Calculated properties

formula; symmetry; functional; result
La3 Sc1 Si2; #71; r2SCAN; "imaginary part of the dielectric constant due to interband transitions at 3 eV 13; imaginary part of the dielectric constant due to interband transitions at 5 eV 6.5"
Fr3 H9 Rh2; #194; r2SCAN; average volume per atom 20 Å3/atom
Co1 Ga1 Ge1; #216; r2SCAN; K0 142 GPa
La5AgS8; I-4; r2SCAN shifted to the HSE06 gap; "calculated absorption onset energy minus bandgap 0.42 eV; direct absorption onset at α = 10 μm⁻¹ 3.27 eV; direct-transition absorption coefficient α(589 nm) 0.00 per μm; ideal solar conversion efficiency of a 0.5 micron thick PV cell without phonon-assisted absorption 5.3 %"
Li1 O4 Si1 Tm1; #62; r2SCAN shifted to the HSE06 gap; "long-wavelength refractive index 1.69; optical permittivity ε_opt 2.87; 589 nm refractive index 1.71; double refraction at long wavelengths 0.021; birefringence at 589 nm 0.022; reciprocal dispersive power 67"
Co1 Ge3 Sc1; #65; r2SCAN; average volume per atom 17 Å3/atom
F8 Rb3 Tl3 Zn1; #166; HSE06; "calculated minimum direct band gap 4.84 eV; bandgap calculated with spin–orbit coupling (SOC) 4.63 eV; calculated lowest direct energy gap with spin–orbit effects 4.69 eV"
Ir1 Mn1 Ti1 Zn1; #216; r2SCAN; "λ_dip (reflectance) 520 nm; reflectance at the dip minimum 42 %"